Simulation summary

With MACE-MPA-0 (machine-learned potential), we obtain for VCo8 in I4/mmm a softest optical mode frequency at q = 0 (negative if unstable) of 161.7 cm^-1.
With DFT-PBEsol, we obtain for Ca4Ga2N in No. 141 a softest optical mode frequency at q = 0 (negative if unstable) of 56.78 cm^-1.